First-principles data

Task: estimate the HSE06 on r²SCAN geometries result for a Zn atom (neighbours O at 1.92, 2.01 and 2.10 Å; H at 1.74 Å; nearest metal Zn at 2.91 Å; 1.74 Å from the defect) at an O vacancy holding one H (charge 0; as H on metal; the missing O was bonded to 2 In and 2 Zn; nearest metals In at 1.8 Å, In at 2.2 Å, Zn at 2.3 Å, Zn at 2.5 Å and Ga at 4.0 Å) in a-InGaZnO4 at a low density of 5.24 g/cm³ (remark: not checked against measurements; a learned potential made the glass; the isotropic part lacks core polarization; this form is never the stable one in HSE06).
Answer: isotropic value of the ⁶⁷Zn hyperfine A tensor 37.9 MHz, principal ⁶⁷Zn hyperfine coupling constant of smallest magnitude 34.7 MHz, principal value of A(⁶⁷Zn) with the second-largest magnitude 35.5 MHz and zinc-67 principal hyperfine parameter A of largest magnitude 43.5 MHz